Calculated properties

Task: estimate the r2SCAN+U result for Li4V(BO3)2 (Pnnm).
Answer: m*_DOS (electrons) 0.65 m0, effective conduction band density of states (300 K) 1.3e+19 per cm³, ΔE to next CB (same spin) 0.32 eV, effective hole mass for density of states calculations 31 m0, effective density of states in the valence band at 300 K 4.3e+21 per cm³ and energy separation to the next valence band of the same spin 0.00 eV

Q: What does r2SCAN+rVV10 give for RbScIn2Br6 (R-3)?
A: The m*_DOS (electrons) is 6.7 m0, the effective conduction band density of states (300 K) is 4.4e+20 per cm³, the energy separation between the two lowest conduction bands is 0.00 eV, the effective hole mass is 3.0 m0, the effective hole mass for density of states calculations is 3.4 m0 and the effective density of states in the valence band at 300 K is 1.5e+20 per cm³.

Q: What does r2SCAN+rVV10 give for monoclinic Ra2OAtF (No. 12)?
A: The m*_DOS (electrons) is 0.29 m0, the effective conduction band density of states (300 K) is 3.8e+18 per cm³, the energy separation between the two lowest conduction bands is 1.45 eV, the effective hole mass is 5.9 m0, the effective hole mass for density of states calculations is 12 m0 and the effective density of states in the valence band at 300 K is 1.1e+21 per cm³.

Task: estimate the DFT (r2SCAN) result for rhombohedral thallium lead osmium oxide (Tl2PbOsO6) (No. 148).
Answer: m*_DOS (electrons) 2.5 m0, effective conduction band density of states (300 K) 9.9e+19 per cm³, energy separation between the two lowest conduction bands 0.00 eV, effective hole mass 0.38 m0, effective hole mass for density of states calculations 0.37 m0 and effective density of states in the valence band at 300 K 5.8e+18 per cm³

Task: estimate the r2SCAN+rVV10 result for Cs2Ag2SnTe4 (Fmm2).
Answer: m*_DOS (electrons) 0.43 m0, effective conduction band density of states (300 K) 7.2e+18 per cm³, energy separation between the two lowest conduction bands 1.75 eV, effective hole mass 0.73 m0, effective hole mass for density of states calculations 1.2 m0 and effective density of states in the valence band at 300 K 3.1e+19 per cm³

Task: estimate the r2SCAN+U result for monoclinic calcium scandium tungsten oxide (Ca2ScWO6) (No. 14).
Answer: m*_DOS (electrons) 1.6 m0, effective conduction band density of states (300 K) 5e+19 per cm³, ΔE to next CB (same spin) 0.00 eV, energy of the opposite-spin conduction band minimum above the CBM 0.35 eV, effective hole mass 3.0 m0 and effective hole mass for density of states calculations 2.1 m0

Task: estimate the DFT (r2SCAN) result for PbMgHgF6 (P-31c).
Answer: m*_DOS (electrons) 0.89 m0, effective conduction band density of states (300 K) 2.1e+19 per cm³, energy separation between the two lowest conduction bands 0.33 eV, effective hole mass 1.5 m0, effective hole mass for density of states calculations 2.3 m0 and effective density of states in the valence band at 300 K 9e+19 per cm³

Q: What does DFT (r2SCAN) give for rhombohedral barium cadmium beryllium chloride (BaCdBe2Cl8) (No. 148)?
A: The m*_DOS (electrons) is 3.5 m0, the effective conduction band density of states (300 K) is 1.6e+20 per cm³, the energy separation between the two lowest conduction bands is 1.45 eV, the effective hole mass is 6.8 m0, the effective hole mass for density of states calculations is 14 m0 and the effective density of states in the valence band at 300 K is 1.3e+21 per cm³.

Q: What does r2SCAN+rVV10 give for monoclinic C3H5N2O4PZn (No. 14)?
A: The m*_DOS (electrons) is 1.9 m0, the effective conduction band density of states (300 K) is 6.6e+19 per cm³, the energy separation between the two lowest conduction bands is 0.00 eV, the effective hole mass is 3.2 m0, the effective hole mass for density of states calculations is 4.6 m0 and the effective density of states in the valence band at 300 K is 2.4e+20 per cm³.

Task: estimate the r2SCAN+rVV10 result for trigonal SrAt2 (No. 164).
Answer: m*_DOS (electrons) 0.22 m0, effective conduction band density of states (300 K) 2.6e+18 per cm³, energy separation between the two lowest conduction bands 1.31 eV, effective hole mass 0.73 m0, effective hole mass for density of states calculations 0.83 m0 and effective density of states in the valence band at 300 K 1.9e+19 per cm³

Task: estimate the DFT (r2SCAN) result for Rb2KAgF5 (C2/m).
Answer: m*_DOS (electrons) 6.6 m0, effective conduction band density of states (300 K) 4.2e+20 per cm³, ΔE to next CB (same spin) 4.76 eV, effective hole mass for density of states calculations 27 m0, effective density of states in the valence band at 300 K 3.5e+21 per cm³ and energy separation to the next valence band of the same spin 0.22 eV

Q: What does r2SCAN+rVV10 give for orthorhombic SrCuScTeSe2 (No. 63)?
A: The m*_DOS (electrons) is 1.1 m0, the effective conduction band density of states (300 K) is 2.9e+19 per cm³, the energy separation between the two lowest conduction bands is 0.10 eV, the effective hole mass is 0.44 m0, the effective hole mass for density of states calculations is 0.81 m0 and the effective density of states in the valence band at 300 K is 1.8e+19 per cm³.

Task: estimate the r2SCAN+rVV10 result for hexagonal rubidium copper phosphide (Rb5CuP2) (No. 194).
Answer: m*_DOS (electrons) 0.30 m0, effective conduction band density of states (300 K) 4.2e+18 per cm³, energy separation between the two lowest conduction bands 0.68 eV, effective hole mass 2.4 m0, effective hole mass for density of states calculations 4.4 m0 and effective density of states in the valence band at 300 K 2.3e+20 per cm³

Q: What does DFT (r2SCAN) give for monoclinic CsKNi(CN)4 (No. 15)?
A: The m*_DOS (electrons) is 7.9 m0, the effective conduction band density of states (300 K) is 5.5e+20 per cm³, the energy separation between the two lowest conduction bands is 0.00 eV, the effective hole mass is 14 m0, the effective hole mass for density of states calculations is 16 m0 and the effective density of states in the valence band at 300 K is 1.6e+21 per cm³.

Task: estimate the DFT (r2SCAN) result for orthorhombic La3NbO4Se2F2 (No. 62).
Answer: m*_DOS (electrons) 5.0 m0, effective conduction band density of states (300 K) 2.8e+20 per cm³, energy separation between the two lowest conduction bands 0.00 eV, effective hole mass 1.3 m0, effective hole mass for density of states calculations 2.8 m0 and effective density of states in the valence band at 300 K 1.2e+20 per cm³

Task: estimate the r2SCAN+rVV10 result for monoclinic cesium lanthanum plutonium telluride (Cs3LaPu2Te6) (No. 12).
Answer: m*_DOS (electrons) 15 m0, effective conduction band density of states (300 K) 1.5e+21 per cm³, ΔE to next CB (same spin) 0.00 eV, effective hole mass for density of states calculations 14 m0, effective density of states in the valence band at 300 K 1.3e+21 per cm³ and energy separation to the next valence band of the same spin 0.00 eV

Task: estimate the DFT (r2SCAN) result for rhombohedral ordered In1.5Al0.5O3 (No. 148).
Answer: m*_DOS (electrons) 0.25 m0, effective conduction band density of states (300 K) 3.1e+18 per cm³, energy separation between the two lowest conduction bands 3.63 eV, effective hole mass 3.8 m0, effective hole mass for density of states calculations 11 m0 and effective density of states in the valence band at 300 K 9.7e+20 per cm³

Q: What does r2SCAN+rVV10 give for Ca2Ti2O5Br2 (I4/mmm)?
A: The m*_DOS (electrons) is 1.9 m0, the effective conduction band density of states (300 K) is 6.8e+19 per cm³, the energy separation between the two lowest conduction bands is 0.02 eV, the effective hole mass is 1.6 m0, the effective hole mass for density of states calculations is 3.6 m0 and the effective density of states in the valence band at 300 K is 1.7e+20 per cm³.

Q: What does r2SCAN+rVV10 give for triclinic C32H26O8 (No. 2)?
A: The m*_DOS (electrons) is 6.2 m0, the effective conduction band density of states (300 K) is 3.9e+20 per cm³, the energy separation between the two lowest conduction bands is 1.23 eV, the effective hole mass is 11 m0, the effective hole mass for density of states calculations is 8.0 m0 and the effective density of states in the valence band at 300 K is 5.6e+20 per cm³.

Q: What does r2SCAN+U give for monoclinic actinium nickel fluoride (AcNiF6) (No. 12)?
A: The m*_DOS (electrons) is 1.3 m0, the effective conduction band density of states (300 K) is 3.7e+19 per cm³, the energy of the opposite-spin conduction band minimum above the CBM is 1.48 eV, the effective hole mass is 1.9 m0, the effective hole mass for density of states calculations is 2.8 m0 and the effective density of states in the valence band at 300 K is 1.2e+20 per cm³.

Task: estimate the DFT (r2SCAN) result for trigonal BaPoTeO6 (No. 149).
Answer: m*_DOS (electrons) 1.6 m0, effective conduction band density of states (300 K) 5.1e+19 per cm³, energy separation between the two lowest conduction bands 0.63 eV, effective hole mass 4.8 m0, effective hole mass for density of states calculations 5.9 m0 and effective density of states in the valence band at 300 K 3.6e+20 per cm³

Q: What does r2SCAN+rVV10 give for orthorhombic calcium lanthanum selenide (CaLa2Se4) (No. 63)?
A: The m*_DOS (electrons) is 1.0 m0, the effective conduction band density of states (300 K) is 2.5e+19 per cm³, the energy separation between the two lowest conduction bands is 0.00 eV, the effective hole mass is 0.99 m0, the effective hole mass for density of states calculations is 2.5 m0 and the effective density of states in the valence band at 300 K is 9.8e+19 per cm³.

Q: What does r2SCAN+rVV10 give for monoclinic rubidium thallium telluride (RbTlTe5) (No. 8)?
A: The m*_DOS (electrons) is 0.61 m0, the effective conduction band density of states (300 K) is 1.2e+19 per cm³, the energy separation between the two lowest conduction bands is 1.07 eV, the effective hole mass is 0.34 m0, the effective hole mass for density of states calculations is 0.37 m0 and the effective density of states in the valence band at 300 K is 5.7e+18 per cm³.

Task: estimate the DFT (r2SCAN) result for cubic sodium europium iridium hydride (NaEuIrH6) (No. 216).
Answer: m*_DOS (electrons) 0.80 m0, effective conduction band density of states (300 K) 1.8e+19 per cm³, ΔE to next CB (same spin) 2.26 eV, energy of the opposite-spin conduction band minimum above the CBM 0.12 eV and energy separation to the next valence band of the same spin 0.00 eV